crystal  system  method  remark  intrinsic coercive field from the path's steepest slope (forward) [MV/cm]  intrinsic coercive field from the path's steepest slope (backward) [MV/cm]
wurtzite GaN alloyed with Lu at 16.7% of the cation sites  biaxially strained (+1%) (0001) film, single Ga$_{40}$Lu$_{8}$N$_{48}$ SQS, coherent polarization reversal through the layered hexagonal phase  DFT-PBEsol  the same calculation in r2SCAN+rVV10 missed its lab check; real films switch at far lower fields  31.3  31.6
orthorhombic Pca2₁ ZrO$_{2}$  -3% biaxially strained (001) film, homogeneous polarization reversal by polar/spacer layer interchange  DFT-r2SCAN  the same calculation in r2SCAN+rVV10 missed its lab check; real films switch at far lower fields  12.3  12.2